First-principles data

Nd2Co3Ga9 (space group Cmcm) was studied in DFT (PBE), where its volume equals 16.5 Å³ per atom. Within SevenNet-0 (machine-learned potential), CdBe4S5 (space group I-4m2, tetragonal) is found to have an elastic constant C44 of 28.65 GPa, a Poisson's ratio (Hill average) of 0.325, a longitudinal speed of sound in a polycrystal of 6.247 km/s, a transverse speed of sound in a polycrystal of 3.178 km/s and an elastic Debye temperature of 417.5 K. Within DFT-LDA, CuPt2Co5 (space group P3m1, trigonal) is found to have a formation energy of 0.08 eV per atom. ordered Ba2ZnAs0.5P0.5Bi (space group Cm, monoclinic) (biaxial ε∥ = +3%, (001) plane) was studied in DFT (PBE), where its volume equals 35.7 Å³ per atom. Within DFT (PBE), a 2D form of ordered W0.5Mo0.5Se2 (biaxially strained in plane by +3%) is found to have a calculated band gap of 1.34 eV. ordered CuIn0.5Al1.5 (space group Fmm2, orthorhombic) was studied in DFT (PBE), where its calculated band gap equals 0.00 eV. Within DFT-LDA, Ga2TaNbO8 (space group I-4m2) is found to have a calculated smallest direct gap of 3.277 eV. Hf2FeNaO6 (space group I-42m, tetragonal) was studied in PET-OMat-S (machine-learned potential) (remark: not the ground state; without LO-TO splitting), where its highest zone-center phonon frequency equals 843 cm⁻¹.